Computed values

Formula	Symmetry	System	experiment	Method	Remark	Result
tetragonal strontium calcium hafnium oxide (SrCaHf2O6)	P4/mmm	using the SrPbHf2O6 cell parameters	-	rev-vdW-DF2	-	me* 0.50 mₑ
cubic NaBaTiBiO6	F-43m	-	-	SCAN+rVV10	-	me* 0.35 mₑ
tetragonal lanthanum yttrium aluminum oxide (LaYAl2O6)	P4/mmm	-	-	SevenNet-0 (machine-learned potential)	-	formation energy -3.3 eV/atom
monoclinic Ga6PAs5	C2	+1% strain applied along the [100] axis	-	DFT-LDA	-	hole effective mass (harmonic mean over directions) 0.057 mₑ
MnFePd3Ni3	C2/m	-	-	HSE06 hybrid DFT	doubtful: the cell isn't fully relaxed	total magnetic moment per atom 1.4 Bohr magnetons per atom
hexagonal yttrium cobalt aluminum boride (Y2Co6Al3B)	P-6m2	-3% strain applied along the [0001] axis	-	DFT (PBEsol)	doubtful	strain energy per atom 4.400 meV atom⁻¹
trigonal Hf3TiS4Se4	P-3m1	+1% equibiaxial strain in (0001)	-	r2SCAN+D3(BJ)	-	strain energy per atom 1.975 meV atom⁻¹; average in-plane stress (σxx + σyy)/2 (tensile > 0) 1.545 GPa
orthorhombic Al-Mo compound AlMo3	Immm	-	AlMo3 (Pm-3n): density 8.2 g/cm³	r2SCAN meta-GGA	-	crystallographic density Dx 8.489 g/cm3; mean nearest-neighbour (NN) spacing 2.656 angstrom; a-axis lattice constant 3.177 angstrom; unit-cell parameter b 4.410 angstrom; lattice parameter c 8.791 angstrom; average first-shell bond length around the Mo site 2.848 angstrom
rhombohedral Ga4BP5	R3m	3 GPa	-	r2SCAN meta-GGA	-	theoretical bandgap 1.0 eV
cubic Mg-In compound MgIn3	Pm-3m	-	-	PET-OMat-S (machine-learned potential)	-	mean atomic volume 25 A^3/atom
monoclinic C6Cl4O2	P21/c	3 GPa	-	HLE16	doubtful	hole effective mass (harmonic mean over directions) 2.686 mₑ
monoclinic SiH2F2	C2/c	-	-	GW (G0W0@r2SCAN)	-	theoretical direct gap Eg,dir 10.90 eV
tetragonal Ag2Bi2ZrO4Se2	I4/mmm	+1.5% equibiaxial strain in (001)	-	BEEF-vdW	-	me* 0.22 mₑ
monoclinic C16H6F4N2O2	P21/c	-	-	rVV10	-	frequency of the lowest Γ-point optical mode (negative values denote imaginary frequencies) 42.98 1/cm
orthorhombic Ba-Cu-Pd-Zn compound Ba2CuPd3Zn4	C222	-	-	HSE06 hybrid DFT	-	formation energy -0.5 eV/atom
tetragonal LuFeNO	P4/mmm	parallel (FM) spin order	-	r2SCAN meta-GGA	-	total magnetic moment per atom 1.0 Bohr magnetons per atom